First-principles data

When the elementary step CHC* + * → C2* + H* on Ir(211) is calculated with optB88-vdW//rev-vdW-DF2 (remark: the same calculation in rev-vdW-DF2 missed its lab check), the activation energy from the adsorbed reactant is 1.13 eV.
We ran r2SCAN+rVV10//rev-vdW-DF2 on the surface reaction CHNH2_ads → NH2_ads + CH_ads over Mo(111) (remark: the same calculation in rev-vdW-DF2 missed its lab check) and found that its activation energy from the adsorbed reactant is 0.46 eV.
When SiH2I* → SiHI* + H* on the Si-terminated C54-TiSi2(111) surface is calculated with r2SCAN+rVV10//rev-vdW-DF2 (remark: the same calculation in rev-vdW-DF2 missed its lab check), the activation energy from the adsorbed reactant is 0.31 eV.
When the reaction CH3C(O)2CC(CH)O* → CH3C(O)O* + CHC(C)O* on Ru(10-15) is calculated with RPBE//rev-vdW-DF2, the activation energy from the adsorbed reactant is 0.66 eV.
When SiHF3_ads → SiF3_ads + H_ads on silicon-terminated tetragonal MoSi2(112) is calculated with r2SCAN+rVV10//rev-vdW-DF2 (remark: the same calculation in rev-vdW-DF2 missed its lab check), the activation energy from the adsorbed reactant is 0.72 eV and the apparent activation energy relative to the gas-phase reactant is 0.45 eV.
We ran r2SCAN+rVV10//rev-vdW-DF2 on the reaction chain-C6* → CCCCC* + C* on Si-terminated PtSi(011) (axes b < a < c) (chain-C6: a chain of bare carbon atoms) (remark: the same calculation in rev-vdW-DF2 missed its lab check) and found that its activation energy from the adsorbed reactant is 2.64 eV.
We ran RPBE//rev-vdW-DF2 on the reaction PF2* → PF* + F* on Al-terminated RuAl(100) (remark: further bonds break past the saddle) and found that its activation energy from the adsorbed reactant is 0.21 eV.
We ran rev-vdW-DF2 on the reaction chain-C6* → CCCC* + C2* on Al-terminated θ-CuAl2(001) (chain-C6: a chain of bare carbon atoms) (remark: this method missed its lab check; the surface itself rearranges) and found that its activation energy from the adsorbed reactant is 1.51 eV.